Simulation summary

| Formula | Space group | Case | Functional | Result |
|---|---|---|---|---|
| BiP6 | C2/m, No. 12 | - | WC | density of electronic states g(E) within roughly 0.2 eV on either side of the Fermi level 0.405 states/eV per atom |
| S6V2W | - | 2D sheet, lattice fixed to that of WMo2S6 | GGA-PBE | density of electronic states g(E) within roughly 0.2 eV on either side of the Fermi level 0.493 states/eV per atom; spin polarisation in the vicinity of the Fermi level 17.25 %; largest on-site spin moment 0.220 μ_B |
| S4VW | Cm, No. 8 | lattice fixed to that of NbWS4 | r²SCAN+rVV10 | density of electronic states g(E) within roughly 0.2 eV on either side of the Fermi level 0.436 states/eV per atom |
| AgIn2 | I4/mmm, No. 139 | under 0.5 GPa | LDA | density of electronic states g(E) within roughly 0.2 eV on either side of the Fermi level 0.388 states/eV per atom; average band velocity magnitude at E_F 12.11 10⁵ m/s |